Calculated properties

L12 Pt3Ti in Pm-3m, Sn at the Ti position, 25% Sn by MVS → density of states within about 0.4 eV of the Fermi level 0.465 states/eV per atom
Hf5Ge3N in P6_3/mcm, neutral Ge vacancy, 36-atom cell by r2SCAN+SOC → density of states within about 0.4 eV of the Fermi level 0.438 states/eV per atom
Ru2YGeC in Cmcm, La at the Y position, 16.7% La by SOGGA → density of states within about 0.4 eV of the Fermi level 0.609 states/eV per atom
Ag2TeSe4 in Pbam, P at the Se position (2-fold site), 1 in 16 by r2SCAN (remark: doubtful: the cells may differ in a second way, such as a distortion that only some of them made, so their differences needn't come from the stated change) → density of states within about 0.4 eV of the Fermi level 0.377 states/eV per atom
ZnCuHf4 in P4/mmm by vdW-DF-cx → density of states within about 0.4 eV of the Fermi level 0.709 states/eV per atom
CuSbSnS4 in Imma, neutral Cu interstitial, 28-atom cell by rMS-RPBEl → density of states within about 0.4 eV of the Fermi level 0.197 states/eV per atom
Co2Si in Pnma, Fe substituting for Si, 1 in 8 by r2SCAN → density of states within about 0.4 eV of the Fermi level 0.712 states/eV per atom, spin polarisation near the Fermi level -34.17 %, net spin moment of the cell 17 μB, largest spin moment on one atom 2.973 μB
Hf6CN in P-31c, Cl at the C position, 25% Cl by r2SCAN → density of states within about 0.4 eV of the Fermi level 0.560 states/eV per atom
Al2Cu4Y in I4/mmm, Ni at the Cu position, 1 in 16 by PBEsol → density of states within about 0.4 eV of the Fermi level 0.387 states/eV per atom
rock-salt InTe by r2SCAN+SOC → density of states within about 0.4 eV of the Fermi level 0.433 states/eV per atom
MgIrRhAl in F-43m, neutral Al vacancy, 32-atom cell by r2SCAN → density of states within about 0.4 eV of the Fermi level 0.419 states/eV per atom
Cr4VNb in F-43m by r2SCAN → density of states within about 0.4 eV of the Fermi level 1.098 states/eV per atom
delta-AuSn in P63/mmc by HSE06 → density of states within about 0.4 eV of the Fermi level 0.273 states/eV per atom
NiCo2B in I-4 by HSE06 → density of states within about 0.4 eV of the Fermi level 0.239 states/eV per atom, spin polarisation near the Fermi level -14.89 %, largest spin moment on one atom 2.078 μB
GaSrSi in I4_1md, Na at the Sr position, 1 in 10 by HSE06 → density of states within about 0.4 eV of the Fermi level 0.344 states/eV per atom
TiO in P-62m, Na substituting for Ti (6-fold site), 1 in 18 by PBEsol → density of states within about 0.4 eV of the Fermi level 0.219 states/eV per atom
FeV3Hf2 in R-3m by PBEsol → density of states within about 0.4 eV of the Fermi level 1.046 states/eV per atom
Si4CGe3 in Pmm2, P substituting for Si (site 8 of 8), 6.25% P by HSE12 → density of states within about 0.4 eV of the Fermi level 0.083 states/eV per atom
Ti2VMoC4 in R3m, Mn substituting for V, 1 in 4 by HSE06 → density of states within about 0.4 eV of the Fermi level 0.197 states/eV per atom, spin polarisation near the Fermi level 4.52 %, largest spin moment on one atom 3.104 μB
Ga2Ti6N in P4/mmm, neutral N vacancy, 36-atom cell by HSE06 → density of states within about 0.4 eV of the Fermi level 0.711 states/eV per atom
Sn3TaS6Se2, neutral S vacancy (site 3 of 6) in a sheet, 36-atom cell by HSE06 → density of states within about 0.4 eV of the Fermi level 0.132 states/eV per atom
Hf2Ge in I4/mcm, Li at the Ge position, 1 in 8 by HSE06 → density of states within about 0.4 eV of the Fermi level 0.426 states/eV per atom
Y3RhAl3Sn2 in P31m by HSE06 → density of states within about 0.4 eV of the Fermi level 0.261 states/eV per atom
IrY4Mg3 in P4/mmm, neutral Y-on-Ir antisite, 32-atom cell by PBEsol → density of states within about 0.4 eV of the Fermi level 0.953 states/eV per atom
AlRu2LaO6 in Pmn2_1 by r2SCAN → density of states within about 0.4 eV of the Fermi level 0.586 states/eV per atom
ZnAgCu5O8 in Immm by LDA → density of states within about 0.4 eV of the Fermi level 0.483 states/eV per atom
Ir4Pt4Cu3Ni3 in P1 by HISS → density of states within about 0.4 eV of the Fermi level 0.623 states/eV per atom
ScCu5 in P6/mmm, Ag substituting for Cu (6-fold site), 1 in 30 by TASK → density of states within about 0.4 eV of the Fermi level 0.489 states/eV per atom
Zr2RuZn in P4/mmm by SG4 → density of states within about 0.4 eV of the Fermi level 0.583 states/eV per atom
Rh4YSr2Sb3 in P-4m2, neutral Sr-on-Rh antisite (site 3 of 3), 30-atom cell by HISS (remark: doubtful: the average over energy may be far from the value at the Fermi level itself, and can even change the other way) → density of states within about 0.4 eV of the Fermi level 0.376 states/eV per atom
Al8Mn4Ca in Immm, neutral Al vacancy (14-fold site), 26-atom cell by LDA → density of states within about 0.4 eV of the Fermi level 0.871 states/eV per atom, net spin moment of the cell 0.008 μB, largest spin moment on one atom 0.021 μB
NiRu2B2 in P4/mbm, Al at the Ni position, 1 in 8 by PBEsol → density of states within about 0.4 eV of the Fermi level 0.635 states/eV per atom